Calculated properties

In0.3125Al0.5625Ga0.125N/GaN interface, coherently strained to (0001)-oriented GaN by HSE06+SOC (remark: this method failed a lab check: barrier for holes) -> VBO (In0.3125Al0.5625Ga0.125N − GaN) -0.079 eV
In0.125Ga0.875N/In0.0625Al0.3125Ga0.625N on GaN(10−10) by HSE06+SOC (remark: this method failed a lab check: barrier for holes) -> VBO (In0.125Ga0.875N − In0.0625Al0.3125Ga0.625N) 0.298 eV
BaTiO3/KNbO3 interface, coherently strained to (001)-oriented SrTiO3 by a dielectric-dependent hybrid+SOC (remark: the hole barrier from the first layer into the second missed its lab check) -> VBO (BaTiO3 − KNbO3) 0.230 eV
In0.125Ga0.875N/In0.375Al0.625N on GaN(0001) by HSE06+SOC (remark: this method failed a lab check: barrier for holes) -> VBO (In0.125Ga0.875N − In0.375Al0.625N) 0.244 eV